[r2SCAN+rVV10] LiTl3U2S6 (C2/m): states at the Fermi level = 0.18 per eV per atom